Within r²SCAN, BiPdO2 [P2_1/m] is found to have a formation enthalpy of -0.8 eV per atom. Pd4Pt2Au3Bi [P4mm] was studied in r2SCAN+rVV10, where its atomic volume equals 16 Å^3/atom. MgTi4C3N2 [R-3m] was studied in r²SCAN, where its shear modulus equals 185 GPa and its elastic modulus equals 442 GPa. A (100) slab of RhTiVO6 [P4_2nm] was studied in r2SCAN+U, where its E_surf equals 1.2 J/m².